MoSe2TaTe2 in P-6m2 (+1.2% biaxial strain parallel to (0001)) was studied in rev-vdW-DF2, where its ε_⊥ (normal to the (0001) plane) equals -0.839 %.

Within DFT-LDA, BiGeSbSe4 in R3m is found to have a formation energy per atom of -0.24 eV per atom.

Within GGA-PBE, In4Ga2P5As in Pm is found to have a hole conductivity effective mass (directional harmonic mean) of 0.095 m_e.

Ni7Pt in Fm-3m was studied in LAK, where its magnetic moment per atom equals 0.76 μB/atom.

GeSnV2 in P3m1 was studied in GGA-PBEsol (remark: doubtful), where its electronic DOS in a window of about ±0.2 eV centered on the Fermi energy equals 0.772 states/eV per atom.

CsLuScCAs in P4mm was studied in PET-OMat-S (machine-learned potential), where its formation energy per atom equals -0.42 eV per atom.

Mn3S2Se in I-4m2 (spin-polarized, FM) was studied in DFT-LDA (remark: doubtful), where its electronic DOS in a window of about ±0.4 eV centered on the Fermi energy equals 0.584 states/eV per atom and its spin polarization P close to the Fermi level equals -22.70 %.

Experimentally, Ag2O (Pn-3m) at ambient pressure has a = 4.7 Å (diffraction). Experimentally, Ag2O (cubic, Pn-3m) at ambient pressure has a density of 7.22 g/cm³ (298 K). cubic Ag2O in Pn-3m (at 2 GPa) was studied in r2SCAN meta-GGA, where its lattice parameter a equals 4.718 Å, its D_calc equals 7.328 g/cm³ and its mean nearest-neighbor separation equals 2.043 Å.

BGaAlP3 in Imm2 was studied in MACE-MPA-0 (machine-learned potential), where its atomic volume equals 17.5 Å^3/atom.

Within GGA-PBEsol, BaO6SrZr2 in Amm2 (remark: doubtful) is found to have a hole conductivity effective mass (directional harmonic mean) of 1.252 m_e.

Within r2SCAN meta-GGA, Al3BGa5N12Sc3 in P31m ((10-10) plane strained biaxially by -3%, remaining dimensions unchanged) is found to have a mean nearest-neighbor separation of 1.836 Å, a shortest center-to-vertex distance in the Ga coordination polyhedron of 1.870 Å and a maximum first-shell bond length around gallium of 2.023 Å.

HfMg2O6Ti in Fm-3m was studied in DFT-LDA, where its electron effective mass m* equals 0.28 m_e.